Simulation summary

Compound; System; Theory; Remark; Outward kinetic energy left to the SiCl3 once it has escaped (estimated after a recoil of 3.378 eV) [eV]
initially bare Si(100), with buckled dimers (p(2×2)), then modified (added Cl: 8.5 per nm²); recoil ejection of SiCl3 from the surface, kick along the outward normal to the group SiCl3 as a whole, which has 1 Si-Si bond to the surface and whose Si lies 1.35 Å below the highest atom, 1.18 nm² cell at 0 K; r2SCAN molecular dynamics; "not checked against measurements; may be off, as the trajectory didn't conserve energy well"; 0.11